Computed values

Ag3 F1 S2 Se1 Te1 [#8] by HSE06 (remark: doubtful: the cell and its end members may not have kept one structure) -> E_mix (ref. Ag₃TeS₃F and Ag₃TeSe₃F, both R3m) 1.532 meV/atom